Simulation summary

* activated complex through which HfI4 and TiCl4 exchange ligands in the gas phase to form HfClI3 and TiCl3I, singlet path, step 1 of 2: ωB97X-D3(BJ) Ti-I distance (bond that the reaction forms) 3.87 Å, Ti-I Mayer bond order (bond that the reaction forms) 0.05